First-principles data

Calculations on the H–H complex (H<sub>i</sub>–H<sub>i</sub>) in MgO (space group Fm-3m) (charge +1, spin 1/2, about D2h symmetry, nucleus: Mg with 6 O at 2.06 to 2.14 Å and 1 H at 2.31 Å, 2.14 Å from the atom with the most spin, mean of 4 alike) with PBEsol on HSE06 geometries (remark: this charge is never the stable one; the isotropic part lacks core polarization) yield an isotropic part of the ²⁵Mg hyperfine tensor of 0.83 MHz and an anisotropic ²⁵Mg hyperfine coupling constant b (A∥ = a + 2b) of -0.15 MHz.